| Crystal | Case | Theory | Remark | Q_Bader of Mo (ground state) [e] | Bader charge of Mo with the core hole (hole charge included) [e] |
|---|---|---|---|---|---|
| Mo(110) with one threefold-site O atom per two top-layer Mo atoms (2×1 periodicity) | surface Mo atom (bonded to O and 10 Mo, and to S of the adsorbate; 1.0 Å below the adsorbate-free surface's top heavy atom) beside intact adsorbed BuSH, coverage 0.89 per nm² | r2SCAN on r2SCAN+rVV10 geometries | at best metastable, as a reacted form is lower | 0.46 | 0.02 |